HSE06 run on 3C-SiC (space group F-43m), W on Si's site, 3C polytype, charge +1, spin 1/2, about D2d symmetry, nucleus: Si with 4 C at 1.88 to 1.89 Å, 6.18 Å from the atom with the most spin, mean of 8 alike (remark: the isotropic part lacks core polarization) finished: ²⁹Si isotropic hyperfine coupling constant = -2.04 MHz, b(²⁹Si) (A∥ = a + 2b) = -0.15 MHz